DFT results

Calculations on SnThNTe<sub>2</sub> (P4/nmm) with r²SCAN+rVV10 yield a theoretical electronic band gap of 0.00 eV.
With HSE06, we obtain for HfH<sub>2</sub>TeO<sub>6</sub> (P1) a theoretical electronic band gap of 4.76 eV.
Calculations on Ag<sub>2</sub>Ru<sub>2</sub>ZrY<sub>2</sub> (I4/mmm) with r2SCAN yield a theoretical electronic band gap of 0.00 eV.
Calculations on tetragonal BeHg₂Te₄Zn (No. 121) with r²SCAN+rVV10 yield a theoretical electronic band gap of 0.86 eV.